Simulation summary

ZrSiTe4 in Cmc21 / r²SCAN+rVV10 / rms displacement along one axis at 298 K (Zr): 0.088 Å / rms displacement along one axis at 298 K (Si): 0.100 Å / rms displacement along one axis at 298 K (Te): 0.104 Å
Li8CeO6 in R-3 / DFT-r2SCAN / rms displacement along one axis at 298 K (Li): 0.116 Å / rms displacement along one axis at 298 K (Ce): 0.066 Å / rms displacement along one axis at 298 K (O): 0.088 Å
YGaSi in Imma / DFT-r2SCAN / rms displacement along one axis at 298 K (Y): 0.076 Å / rms displacement along one axis at 298 K (Ga): 0.100 Å / rms displacement along one axis at 298 K (Si): 0.082 Å
BaRh2 in Fd-3m / DFT-r2SCAN / rms displacement along one axis at 298 K (Ba): 0.097 Å / rms displacement along one axis at 298 K (Rh): 0.102 Å